Calculated properties

1. monoclinic HfO2 (P21/c), Ca on Hf's site next to S on O's site, charge +2, on the O site with 3 Hf at 2.04 to 2.14 Å, atom: Ca with 6 O at 2.13 to 2.34 Å and 1 S at 2.82 Å, part of the defect: HSE06 ΔSCF on r2SCAN geometries (remark: such values missed their lab check, which had only other elements) ΔEB(Ca 2p) relative to Ca_Hf (q = -2) 1.88 eV
2. α-aluminum(III) oxide, Zr_Al–Ca_Al complex, charge 0, atom: Ca with 6 O at 2.06 to 2.36 Å, part of the defect: HSE06 ΔSCF on r2SCAN geometries (remark: such values missed their lab check, which had only other elements) ΔEB(Ca 2p) relative to Ca_Al (q = -1) 0.60 eV
3. rhombohedral perovskite lanthanum aluminium oxide, F_O–Ca_La complex, charge 0, atom: Ca with 1 F at 2.51 Å, 11 O at 2.52 to 2.87 Å and 2 Al at 3.15 Å, part of the defect: HSE06 ΔSCF on r2SCAN geometries (remark: such values missed their lab check, which had only other elements) ΔEB(Ca 2p) relative to Ca_La (q = -1) 0.28 eV